{"compound": "rhombohedral vanadium(III) chloride", "space_group": "R-3, No. 148", "method": "r2SCAN+rVV10", "net magnetization [T]": 0.25, "energy of the lowest non-ferromagnetic order relative to the ferromagnetic state [meV per magnetic atom]": 3}
{"compound": "trigonal CoMnS2", "space_group": "P3m1, No. 156", "method": "DFT (r2SCAN)", "net magnetization [T]": 0.00, "energy of the lowest non-ferromagnetic order relative to the ferromagnetic state [meV per magnetic atom]": -203}
{"compound": "VO", "space_group": "P3m1", "method": "r2SCAN+U", "net magnetization [T]": 0.00, "energy of the lowest non-ferromagnetic order relative to the ferromagnetic state [meV per magnetic atom]": -410}
{"compound": "double perovskite Ca2FeOsO6", "method": "DFT (r2SCAN)", "net magnetization [T]": 0.21}
{"compound": "tetragonal Cr2OsO6", "space_group": "P42/mnm, No. 136", "method": "r2SCAN+U", "net magnetization [T]": 0.80, "magnitude of the spin polarisation of the Fermi-level density of states [%]": 59, "energy of the lowest non-ferromagnetic order relative to the ferromagnetic state [meV per magnetic atom]": 7.9}
{"compound": "tetragonal Ba8NiSi", "space_group": "P4/nmm, No. 129", "method": "DFT (r2SCAN)", "net magnetization [T]": 0.00, "energy of the lowest non-ferromagnetic order relative to the ferromagnetic state [meV per magnetic atom]": 118}
{"compound": "ζ-dimanganese nitride", "method": "DFT (r2SCAN)", "net magnetization [T]": 0.00, "magnitude of the spin polarisation of the Fermi-level density of states [%]": 0.0}
{"compound": "cubic Sr2TiReO6", "space_group": "Fm-3m, No. 225", "method": "r2SCAN+U", "net magnetization [T]": 0.00, "magnitude of the spin polarisation of the Fermi-level density of states [%]": 0.0}
{"compound": "orthorhombic barium iridate", "space_group": "Pnma, No. 62", "measured": "BaIrO3 (9R, C2/m): saturation moment per atom = 0.006 μB (single crystal, weak ferromagnetism, approximate, below Tc)", "method": "DFT (PBE)", "net magnetization [T]": 0.00, "magnitude of the spin polarisation of the Fermi-level density of states [%]": 0.0, "energy of the lowest non-ferromagnetic order relative to the ferromagnetic state [meV per magnetic atom]": -3}
{"compound": "rhombohedral Mn7Cl12", "space_group": "R-3m, No. 166", "method": "r2SCAN+U+rVV10", "remark": "the magnetic order is undecided", "net magnetization [T]": 0.68}
{"compound": "triclinic Fe5Ti3O12", "space_group": "P1, No. 1", "method": "r2SCAN+U", "net magnetization [T]": 0.67, "energy of the lowest non-ferromagnetic order relative to the ferromagnetic state [meV per magnetic atom]": -57}
{"compound": "orthorhombic praseodymium cobaltite", "space_group": "Pnma, No. 62", "method": "r2SCAN+U", "remark": "4f moments left out", "net magnetization [T]": 0.00, "energy of the lowest non-ferromagnetic order relative to the ferromagnetic state [meV per magnetic atom]": -12.2}
{"compound": "Ba2TiReO6", "space_group": "P63mc", "method": "DFT (r2SCAN)", "net magnetization [T]": 0.00, "energy of the lowest non-ferromagnetic order relative to the ferromagnetic state [meV per magnetic atom]": -97}
{"compound": "tetragonal IrVO4", "space_group": "I41md, No. 109", "method": "DFT (r2SCAN)", "net magnetization [T]": 0.00}
{"compound": "CoVO3", "space_group": "P-1", "method": "DFT (r2SCAN)", "net magnetization [T]": 0.00}
{"compound": "Cd3Co3Fe2O12", "space_group": "Ia-3d", "method": "r2SCAN+U", "net magnetization [T]": 0.25}
{"compound": "cubic Cs2AgCuF6", "space_group": "Fm-3m, No. 225", "method": "r2SCAN+rVV10", "net magnetization [T]": 0.00}
{"compound": "tetragonal Eu2AlSiO6", "space_group": "I4/mmm, No. 139", "method": "DFT (r2SCAN)", "remark": "the magnetic order is undecided", "net magnetization [T]": 1.50, "magnitude of the spin polarisation of the Fermi-level density of states [%]": 100, "energy of the lowest non-ferromagnetic order relative to the ferromagnetic state [meV per magnetic atom]": 3}
{"compound": "hexagonal vanadium(III) fluoride", "space_group": "P6/mmm, No. 191", "method": "DFT (r2SCAN)", "net magnetization [T]": 0.38}